Computed values

Within HSE06 (partly with r²SCAN force constants) + T-matrix and Boltzmann transport, Mg in an interstitial position (Mg(i)) in monoclinic HfO2 (charge +2, no free-carrier scattering, 1e20 defects/cm³) (remark: the same calculation in r2SCAN missed its lab check on dopants that give free carriers; the defect's scattering is probably a little low; the host's anharmonic force constants fit less well than usual) is found to have a mean phonon-defect scattering rate from the force-constant change alone (1.5 THz) of 3.1 ns⁻¹, a mean phonon-defect scattering rate from the force-constant change alone (2 THz) of 11 ns⁻¹, a mean phonon-defect scattering rate from the force-constant change alone (3 THz) of 70 ns⁻¹, a mean phonon-defect scattering rate from the force-constant change alone (4 THz) of 79 ns⁻¹, a mean phonon-defect scattering rate from the force-constant change alone (6 THz) of 120 ns⁻¹ and a mean phonon-defect scattering rate from the force-constant change alone (8 THz) of 95 ns⁻¹.
Interstitial F in zinc-blende GaAs [F-43m] (charge +1, no free-carrier scattering, 1e20 defects/cm³) was studied in r²SCAN + T-matrix and Boltzmann transport (remark: this method missed its lab check on dopants that give free carriers; the defect's scattering is probably a little low; rough, as an atom is too loosely held to be harmonic; its structure depends on the supercell's size), where its mean phonon-defect scattering rate from the force-constant change alone (0.5 THz) equals 0.070 ns⁻¹, its mean phonon-defect scattering rate from the force-constant change alone (1 THz) equals 110 ns⁻¹, its mean phonon-defect scattering rate from the force-constant change alone (1.5 THz) equals 25 ns⁻¹, its mean phonon-defect scattering rate from the force-constant change alone (2 THz) equals 47 ns⁻¹, its mean phonon-defect scattering rate from the force-constant change alone (3 THz) equals 38 ns⁻¹ and its mean phonon-defect scattering rate from the force-constant change alone (4 THz) equals 6.5 ns⁻¹.
Within r²SCAN + T-matrix and Boltzmann transport, Fe in an interstitial position (Fe(i)) in ZnO (charge +2, 4 unpaired electrons, no free-carrier scattering, 1e20 defects/cm³) (remark: this method missed its lab check on dopants that give free carriers; the defect's scattering is probably a little low; leaves out scattering by the defect's spin or reorientation; the longest shear waves are probably too slow) is found to have a mean phonon-defect scattering rate from the force-constant change alone (0.5 THz) of 0.049 ns⁻¹ and a mean phonon-defect scattering rate from the force-constant change alone (1 THz) of 0.94 ns⁻¹.
Within r²SCAN + T-matrix and Boltzmann transport, a Fe dopant on a Si site (Fe(Si)) in zinc-blende GeSi (ordered model, charge -2, 4 unpaired electrons, no free-carrier scattering, 1e20 defects/cm³) (remark: this method missed its lab check on dopants that give free carriers; leaves out scattering by the defect's spin or reorientation; the real, disordered material conducts heat much less well) is found to have a mean phonon-defect scattering rate from the force-constant change alone (0.5 THz) of 0.028 ns⁻¹, a mean phonon-defect scattering rate from the force-constant change alone (1 THz) of 0.49 ns⁻¹, a mean phonon-defect scattering rate from the force-constant change alone (1.5 THz) of 3.3 ns⁻¹, a mean phonon-defect scattering rate from the force-constant change alone (2 THz) of 24 ns⁻¹, a mean phonon-defect scattering rate from the force-constant change alone (3 THz) of 110 ns⁻¹ and a mean phonon-defect scattering rate from the force-constant change alone (4 THz) of 68 ns⁻¹.
N in an interstitial position (N(i)) in beta-Ga2O3 (neutral, 1 unpaired electron, 1e20 defects/cm³) was studied in HSE06 (partly with r²SCAN force constants) + T-matrix and Boltzmann transport (remark: the same calculation in r2SCAN missed its lab check; leaves out scattering by the defect's spin or reorientation), where its mean phonon-defect scattering rate from the force-constant change alone (1.5 THz) equals 1.3 ns⁻¹, its mean phonon-defect scattering rate from the force-constant change alone (2 THz) equals 5.3 ns⁻¹, its mean phonon-defect scattering rate from the force-constant change alone (3 THz) equals 39 ns⁻¹, its mean phonon-defect scattering rate from the force-constant change alone (4 THz) equals 66 ns⁻¹ and its mean phonon-defect scattering rate from the force-constant change alone (6 THz) equals 68 ns⁻¹.